First-principles data

ordered In0.25Al0.75As (P-43m, no. 215), Zr at the Al position (Zr_Al), alloy with ordered site occupancies | DFT-HSE06 | distance from the Zr atom to its nearest neighbour, As (charge +1): 2.59 Å | displacement of the Zr atom from the lattice site (charge +1): 0.02 Å | distance from the Zr atom to its nearest neighbour, As (charge 0): 2.62 Å | displacement of the Zr atom from the lattice site (charge 0): 0.02 Å